First-principles data

crystal & symmetry & system & method & remark & calculated E$_{g}$ [eV] \\
\hline
WNbO$_{4}$ & I4$_{1}$md & (1 1 0) surface, d$_{slab}$ = 9.8 Å & HSE06 & doubtful & 0.3 \\
Be$_{2}$MgS$_{3}$ & Cc & (0 1 0) surface, d$_{slab}$ = 16.4 Å & GW (G0W0 from PBEsol) & - & 4.7 \\
ordered Hg$_{0.75}$Cd$_{0.25}$Se$_{0.5}$Te$_{0.5}$ & Cm & - & HSE03 & - & 0.0 \\
AlZnAsSe & R3m & - & HSE06 & - & 2.4 \\